Crystal	Symmetry	System	Theory	Surface formation energy [J/m²]
Cu3InSe4	I-42m	(100) surface, 5.6 Å film	r²SCAN	0.85